DFT results

gaseous ZnEt(OSiMe3), name: ethyl(trimethylsiloxo)zinc by PBE0-D3(BJ)//ωB97X-D3(BJ) (remark: not checked against measurements) => IE_v 9.14 eV, adiabatic ionization energy 8.55 eV
reaction Ta(N(CH3)2)5* → Ta(CH3NCH2)(N(CH3)2)4* + H* on Si-terminated TaSi2(10-12) by harmonic transition-state theory on r2SCAN+rVV10//rev-vdW-DF2 (remark: the same calculation in rev-vdW-DF2 missed its lab check on barriers; the barrier may be too low, as DFT didn't follow the whole path) => log10 k$_{fwd}$ (s⁻¹) at 200 °C 11.0, log10 k$_{fwd}$ (s⁻¹) at 300 °C 11.5, log10 k$_{fwd}$ (s⁻¹) at 400 °C 11.8, log10(k$_{rev}$/s⁻¹) at 300 °C, per site at unit coverages 8.1, log10 of the reactive sticking coefficient at 300 °C 0.0
CuAu-ordered GaAlAs2 (space group P-4m2), B on As's site, an ordered alloy, with the pure elements as reservoirs by HSE06 (remark: not checked against measurements) => energy of defect formation with the Fermi level at the gap centre 2.83 eV, most stable charge state with the Fermi level at midgap -2 e, formation energy at the VBM for charge state 0 3.84 eV, formation energy at the VBM for charge state -1 4.12 eV, formation energy at the VBM for charge state -2 4.67 eV
bare Mo(110), reaction OMe* → O* + CH3* (ligand's decomposition on a metal; following MeOH → OMe* + H), 1.12 nm² cell by rev-vdW-DF2//r2SCAN+rVV10 (remark: not checked against measurements) => Δ$_r$E -1.41 eV
4H-CSi (space group P6$_3$mc), pair made of a substitutional B impurity at the Si site and a substitutional F impurity at the C site, 4H polytype, charge +2, Cs symmetry, local vibrational mode: the 2nd highest of 2, mostly of atoms other than the defect's B and F, in a phonon gap by RPBE at r2SCAN's lattice (remark: its lab check passed, but had no case like this) => ω$_{harm}$ 684 1/cm
rutile GeO$_2$ (space group P4$_2$/mnm), H interstitial, charge +1, Cs symmetry, local vibrational mode: the 4th highest of 4, mostly of atoms other than the defect's H, in a phonon gap by r²SCAN (remark: may lie within the host's longitudinal optical band) => fraction of the mode's kinetic energy on one O atom 0.99 Å from the defect H atom 0.39, squared amplitude of the normalized mass-weighted eigenvector on a nearby O atom (larger value of 2 such atoms) 0.09, fraction of the mode's kinetic energy on a nearby O atom (smaller contribution of 2 such atoms) 0.07
pair of neutral Se and Cd atoms in vacuum, for the lowest-energy unrestricted determinant found by scalar-relativistic PBE0 (remark: unlike r2SCAN's) => number of spin-up minus spin-down electrons with the atoms 0.4 Å apart 2
H–Si(100)(2×1) with one Si–H bond per dimer atom, B atom (in BCl2; bonded to 2 Cl, and to Si of the surface) of the adsorbed product of the step Si-H* + BCl3 → Si-BCl2* + HCl, coverage 0.85 × 10¹⁴ cm⁻² by r2SCAN ΔSCF on r2SCAN+rVV10 geometries (remark: not checked against measurements; the product may have lower forms; less sure, as electrons probably drifted into a level that the hole pulls down) => B 1s core-level shift with respect to B bound to 3 Cl atoms in gaseous BCl$_3$ -4.15 eV, final-state contribution to the B 1s core-level shift relative to B bonded to 3 Cl in gas-phase BCl$_3$ -2.78 eV